Compound & Space group & Case & Method & Result \\
\hline
Eu6PbSnO2 & No. 123 & - & r²SCAN & maximum on-site magnetic moment 6.69 Bohr magnetons; μ0M 1.94 T; absolute spin polarisation at the Fermi level 97 %; energy advantage of parallel spin alignment over the best alternative arrangement 29 meV per magnetic atom \\
Ce2Os3Pt & No. 194 & treated as non-magnetic & GGA-PBE & calculated band-gap energy 0.00 eV \\